Cu3SbTe4 (I-42m) by r2SCAN meta-GGA → density 6.12 g/cm³, energy above competing phases 10 meV/atom, cohesive energy 3.00 eV/atom, states at Fermi level 0.26 per eV per atom
Pb3Ti2O7(100) surface (I4/mmm), atoms: as cut, against: Si by band alignment in G0W0 (on r2SCAN's bands) → ionisation energy by G0W0 5.40 eV, electron affinity by G0W0 2.57 eV, barrier for electrons from silicon by G0W0 2.05 eV, barrier for holes from silicon by G0W0 -0.53 eV, limiting barrier from silicon by G0W0 -0.53 eV
Zr5N2 (C2/c) by r2SCAN meta-GGA → elongation of the equilibrium shape 1.11, flatness of the equilibrium shape 1.02, share of the equilibrium shape on its main form of face 25.2 %, mean surface energy of the equilibrium shape 1.94 J/m², formation energy of a 5 nm particle -0.900 eV per atom, sphericity of the equilibrium shape 0.95
Zn32Ta15NbO72 (P3) by HSE06 hybrid DFT → calculated band gap 4.7 eV
K2Te3 (Pnma) by r2SCAN+rVV10 → bulk modulus 18 GPa
C15 lanthanum dialuminide(210) surface by r2SCAN meta-GGA → surface energy 1.2 J/m²
CdCo7B16O32 (C2) by r2SCAN+U → net moment 0.1 μB per atom
AgAlTe2 (silver aluminum ditelluride) (I-42d), (110) slab by r2SCAN+rVV10 → semilocal electron affinity 3.68 eV, semilocal ionisation energy 5.38 eV